Simulation summary

Crystal; Space group; System; Functional; Result
NiCdSb₄; P2₁/c, #14; -; PBE; density of states within about 0.4 eV of the Fermi energy 0.555 states/eV per atom
Fe₂CoNi; P4/mmm, #123; -; LDA; "density of states within about 0.4 eV of the Fermi energy 1.177 states/eV per atom; spin polarization ratio near the Fermi energy -70.60 %; maximum local spin moment 2.755 Bohr magnetons"
PtSeTe; P3m1, #156; neutral Ptᵢ center, 27-atom cell; SCAN; density of states within about 0.4 eV of the Fermi energy 0.351 states/eV per atom
ditantalum silicide; I4/mcm, #140; -; LDA; density of states within about 0.4 eV of the Fermi energy 0.591 states/eV per atom